DFT results

Compound, Space group, System, Method, Remark, Result
SrMg2NSb, P4/mmm, -, r²SCAN, -, ρ_calc 4.395 g/cc; mean nearest-neighbour (NN) spacing 2.490 Å; average distance between Sr and its 2 nearest neighbours 2.560 Å; average distance between Mg and its 2 nearest neighbours 2.240 Å
Pd3CaGe, P4mm, -, GGA-PBEsol, without LO-TO splitting, highest phonon wavenumber at q = 0 (without LO–TO splitting) 284 cm^-1
GaAlBiSb, Cc, +4.5% shear strain between [001] and [010], PET-OMat-S (machine-learned potential), without LO-TO splitting, highest phonon wavenumber at q = 0 (without LO–TO splitting) 297 cm^-1
InGaBP3, P3m1, "+1% biaxial strain in the (0001) plane, other dimensions held", MN15, -, calculated bandgap energy 2.46 eV
TiHfS4, P-3m1, under biaxial strain of +1.2% in the (0001) plane, HSE06+D3(BJ), -, calculated bandgap energy 1.12 eV
V2NbZrGe2, P4mm, -, GGA-PBEsol, -, lowest q = 0 optical phonon frequency ν_opt (minus sign if imaginary) 105.3 cm^-1; phonon contribution to the basal-plane electrical resistivity at 300 K 20.55 μΩ cm; c-axis resistivity due to electron-phonon scattering at 300 K 44.72 μΩ cm; λep 0.287; electron mean free path λ (300 K) 6.850 nm
SnRhIrTi, I-4m2, -, optB86b-vdW, -, electronic DOS in a window of about ±0.4 eV centered on the Fermi energy 0.567 states/eV per atom
HgCdSr4As4, Cm, -, PET-MAD-S 1.6 (machine-learned potential), -, B0 40 GPa
CoRhBaP2, I-4m2, -, LDA, -, electronic DOS in a window of about ±0.2 eV centered on the Fermi energy 0.867 states/eV per atom
AuRuO3, Pmmm, -, r²SCAN, -, average volume per atom 11.9 Å^3/atom
Ti2HfGeC4, P3m1, -, GGA-PBEsol, -, C33 192.3 GPa; C44 51.56 GPa; Hill-averaged Poisson ratio 0.348; longitudinal sound speed in the polycrystalline material 6.180 km s⁻¹; polycrystalline shear wave velocity 2.981 km s⁻¹; Debye temperature from elastic constants 422.0 K
SnZrO4, I-4m2, -, r²SCAN, -, average volume per atom 14.1 Å^3/atom
Bi2TiZr3As2, P3m1, constrained to the Zr3TiBi2P2 lattice, LDA, -, electronic DOS in a window of about ±0.2 eV centered on the Fermi energy 0.266 states/eV per atom
CsFr2H3, I4/mmm, -, GGA-PBEsol, -, direction-averaged hole mass mh (harmonic mean) 0.527 m₀; Voigt–Reuss–Hill shear modulus 7.55 GPa; Young's modulus (Voigt–Reuss–Hill average) 18.07 GPa; C11 19.40 GPa; C12 8.67 GPa
Cs2SnCl4Br2, C2/m, -, PET-OMAD-S (machine-learned potential), -, ΔEf -1.49 eV/atom
Cd2HgSe2Te, P3m1, -, Stillinger-Weber (force field), -, B0 48 GPa